DFT results

Cs8Cd8In7TiF48 in P-1, no. 2 by r²SCAN -> formation energy per atom -2.84 eV per atom
Hf2Mo2C3 in C2/m by r²SCAN -> formation energy per atom -0.63 eV per atom
TiSnO4 in P-421m, no. 113 by r²SCAN -> formation energy per atom -2.57 eV per atom
ZrTi15Sn8O48 in C2, no. 5 by r2SCANh -> formation energy per atom -2.82 eV per atom
CaMg2N2 in P-3m1, no. 164 by r2SCAN+rVV10 -> formation energy per atom -1.03 eV per atom
Sn3Te2Se in P-3m1 by PBEsol -> formation energy per atom -0.33 eV per atom
AgBiW2O8 in C2/m by HSE06 -> formation energy per atom -1.71 eV per atom
Cu3Ga in P63/mmc, no. 194 by r²SCAN -> formation energy per atom -0.11 eV per atom
Cu5Au in Cmmm, no. 65 by r²SCAN -> formation energy per atom -0.02 eV per atom
Hf2MoIn in P4/mmm, no. 123 by r2SCAN+rVV10 -> formation energy per atom -0.28 eV per atom
Sc15In16VS48 in P1, no. 1 by LDA -> formation energy per atom -1.21 eV per atom
Ca8P5Se in I-4, no. 82 by r2SCAN+rVV10 -> formation energy per atom -1.46 eV per atom